Computed values

DFT (r2SCAN) run on amorphous Ga-Zn-O with Ga:Zn = 2:1, Ga atom (bonded to 5 O; 3.61 Å from the defect) at an O vacancy (charge 0; the missing O was bonded to 2 Ga and 2 Zn; nearest metals Zn at 1.6 Å, Zn at 1.6 Å, Ga at 1.9 Å, Ga at 2.5 Å and Ga at 3.5 Å) (remark: such values missed their lab check; a learned potential made the glass) finished: nuclear quadrupole coupling constant C_Q of ⁷¹Ga = 7.9 MHz, η (EFG) = 0.78